Computed values

formula & space group & system & method & remark & E_form [eV] \\
\hline
rhombohedral ordered InAs0.875Sb0.125 & No. 146 & neutral As antisite on the In site (site 2 of 4), 32-atom supercell, elemental reference states & hybrid DFT (HSE06) & doubtful: it includes the strain energy of another functional's geometry & 0.98 \\
tetragonal Zr2BiO2 & No. 139 & neutral Bi vacancy, 25-atom supercell, elemental reference states & PET-OMat-S (machine-learned potential) & - & 1.76 \\
triclinic Hg5ZnSeTe5 & No. 1 & neutral Hg vacancy (site 2 of 5), 36-atom supercell, elemental reference states & optB88-vdW & doubtful: it includes the strain energy of another functional's geometry & 0.89 \\
orthorhombic BaSr2AlO & No. 47 & neutral O vacancy, 30-atom supercell, elemental reference states & r2SCAN+rVV10 & - & 6.67 \\
tetragonal Ba7BiSb2O2 & No. 139 & neutral Ba vacancy (site 2 of 3), 24-atom supercell, elemental reference states & GAM & doubtful: it includes the strain energy of another functional's geometry & 0.65 \\
tetragonal YTaCo4B4 & No. 123 & neutral B vacancy (5-fold site), 40-atom supercell, elemental reference states & DFT (r2SCAN) & - & 3.26 \\
tetragonal Ba3Mg4Zn4 & No. 121 & neutral Mg antisite on the Zn site, 33-atom supercell, elemental reference states & DFT (PBEsol) & - & 0.28 \\
tetragonal Ti4Al5 & No. 139 & neutral Ti antisite on the Al site (next to 8 Al and 4 Ti), Al-rich environment, 27 atoms per supercell & DFT (r2SCAN) & - & 1.84 \\
rhombohedral Cu2Cr3SbSe8 & No. 166 & neutral Se vacancy (next to 3 Cr and 1 Cu), 28-atom supercell, elemental reference states & PET-OMat-S (machine-learned potential) & - & 2.21 \\
monoclinic Pb4Cd3S7 & No. 8 & neutral H interstitial defect, 42-atom supercell, elemental reference states & hybrid DFT (HSE06) & doubtful: it includes the strain energy of another functional's geometry & 1.65 \\
Be12Nb & I4/mmm & neutral Be vacancy (10-fold site), 52-atom cell, Nb-rich & MS-PBEl & doubtful: it includes the strain energy of another functional's geometry & 1.58 \\
trigonal NiCuIn3 & No. 156 & neutral Cu antisite on the Ni site, 30-atom supercell, elemental reference states & hybrid DFT (HSE06) & doubtful: it includes the strain energy of another functional's geometry & 0.75 \\
rhombohedral Ca4Ag3Bi & No. 166 & neutral Ca vacancy (next to 7 Ag, 1 Bi and 6 Ca), 32-atom supercell, elemental reference states & PET-MAD-S 1.6 (machine-learned potential) & - & 1.79 \\
rhombohedral MgPb3S4 & No. 166 & neutral S vacancy (next to 6 Pb), 32-atom supercell, elemental reference states & MACE-MPA-0 (machine-learned potential) & - & 1.85 \\
trigonal Cs2IrPdO6 & No. 164 & neutral H interstitial defect, 30-atom supercell, elemental reference states & rSCAN & not the ground state; doubtful: it includes the strain energy of another functional's geometry & -1.00 \\
orthorhombic ordered Cd0.6Zn0.4S0.6Se0.4 & No. 44 & neutral Li interstitial defect, 30-atom supercell, elemental reference states & DFT (r2SCAN) & - & 0.20 \\
tetragonal FeRh2Al3 & No. 123 & neutral Fe vacancy, 24-atom supercell, elemental reference states & hybrid DFT (HSE06) & doubtful: it includes the strain energy of another functional's geometry & 0.31 \\
LaPdAuSn2 & P-1 & neutral Pd-on-Au antisite, 30-atom cell, from the pure elements & MACE-MPA-0 (machine-learned potential) & doubtful & -0.42 \\
trigonal ZrPtS3Te & No. 156 & neutral Zr vacancy, 24-atom supercell, elemental reference states & vdW-DF-C09 & doubtful: it includes the strain energy of another functional's geometry & 7.94 \\
monoclinic Pt11In5 & No. 10 & neutral Pt vacancy (site 3 of 7), Pt-rich environment, 32 atoms per supercell & hybrid DFT (HSE06) & doubtful: it includes the strain energy of another functional's geometry & 1.26 \\
trigonal Ga2Al2NP3 & No. 156 & neutral P antisite on the Ga site (next to 1 N), 32-atom supercell, elemental reference states & DFT (r2SCAN) & doubtful & 2.42 \\
tetragonal Sr4SnP & No. 123 & neutral P vacancy, 24-atom supercell, elemental reference states & PET-MAD-S 1.6 (machine-learned potential) & - & 3.81 \\
monoclinic Sc3HfAl8 & No. 8 & neutral Hf antisite on the Sc site (next to 12 Al and 4 Sc), 36-atom supercell, elemental reference states & DFT (r2SCAN) & - & 0.13 \\
trigonal InGa5Sb6 & No. 156 & neutral Ga vacancy (site 5 of 5), 36-atom supercell, elemental reference states & DFT (PBEsol) & doubtful & 1.84 \\
cubic AgCuAl6 & No. 225 & neutral Ag vacancy, 32-atom supercell, elemental reference states & TM & doubtful: it includes the strain energy of another functional's geometry & 0.55 \\
trigonal La3RhAg2In3 & No. 157 & neutral La vacancy, 27-atom supercell, elemental reference states & DFT (PBEsol) & - & 2.78 \\
NaBa3SbO6 & R-3c & neutral Sb vacancy, 44-atom cell, from the pure elements & hybrid DFT (HSE06) & doubtful: it includes the strain energy of another functional's geometry & 12.03 \\
tetragonal In2GaAsSb2 & No. 119 & neutral Sb vacancy, 30-atom supercell, elemental reference states & DFT-LDA & doubtful: it includes the strain energy of another functional's geometry & 2.48 \\
Zr2Ti6Si7Ge & Cm & neutral Si vacancy (site 1 of 5), 32-atom cell, from the pure elements & r2SCAN+SOC & doubtful: it includes the strain energy of another functional's geometry & 2.68 \\
Cu2MnZrS4 & Fmm2 & neutral H interstitial, 32-atom cell, from the pure elements & DFT (PBEsol) & - & 0.36 \\
rhombohedral Na2LaTlI6 & No. 146 & neutral La antisite on the Na site (site 2 of 2), 30-atom supercell, elemental reference states & hybrid DFT (HSE06) & doubtful: it includes the strain energy of another functional's geometry & 0.99 \\
LaHCl2 & R3m & neutral Cl vacancy (site 2 of 2), 28-atom cell, from the pure elements & r2SCAN+D3(BJ) & doubtful: it includes the strain energy of another functional's geometry & 4.61 \\